Crystal & Symmetry & Functional & Relative permittivity ε$_{r}$ (electronic contribution, averaged over directions) & Long-wavelength refractive index n$_{∞}$ averaged over polarisation directions \\
\hline
CsAlS$_{2}$ & Ama2 & EV93 & 2.986 & 1.728 \\